Computed values

r2SCAN+rVV10//rev-vdW-DF2 gives atomic iodine adlayer on the θ-CuAl₂(101) surface with Al/Cu termination (1.41 nm² cell) (remark: not checked against measurements) an average formation energy per adsorbate at a coverage of 0.7 nm⁻², relative to gas-phase I2 of -1.97 eV, an average formation energy per adsorbate at a coverage of 2.1 nm⁻², relative to gas-phase I2 of -2.02 eV, an average formation energy per adsorbate at a coverage of 3.6 nm⁻², relative to gas-phase I2 of -2.01 eV, an average formation energy per adsorbate at a coverage of 4.3 nm⁻², relative to gas-phase I2 of -2.01 eV, an average formation energy per adsorbate at a coverage of 5.0 nm⁻², relative to gas-phase I2 of -1.88 eV and an average formation energy per adsorbate at a coverage of 6.4 nm⁻², relative to gas-phase I2 of -1.76 eV. optB88-vdW//rev-vdW-DF2 gives NH adsorbed on the η2-phase CuAl (001) surface, Al/Cu-terminated, in the b < c < a cell setting (1.23 nm² cell) (remark: not checked against measurements; the surface itself rearranges; lies above a mixture of thinner and denser layers in rev-vdW-DF2) an E_form per adsorbate (mean, 2.4 nm⁻², reference states NH₃(g), H₂(g)) of -0.58 eV, an E_form per adsorbate (mean, 4.1 nm⁻², reference states NH₃(g), H₂(g)) of -0.70 eV and an E_form per adsorbate (mean, 6.5 nm⁻², reference states NH₃(g), H₂(g)) of -0.80 eV. RPBE//rev-vdW-DF2 predicts that SiCl/Ti₅Si₃(0001), Si/Ti-terminated surface (1.44 nm² cell) (remark: not checked against measurements; at best metastable in rev-vdW-DF2; lies above a mixture of thinner and denser layers in rev-vdW-DF2) has an adlayer energy of formation normalized per adsorbate, 4.2 adsorbates per nm², reference gases SiH₄, HCl and H₂ of -0.88 eV. r2SCAN+rVV10//rev-vdW-DF2 predicts that an adlayer of N(CH3)2 on Al-terminated NiAl(100) (1.0 nm² cell) (remark: not checked against measurements; a forced packing, past saturation) has an adlayer energy of formation normalized per adsorbate, 7.0 adsorbates per nm², reference gases CH₄, NH₃ and H₂ of 1.91 eV.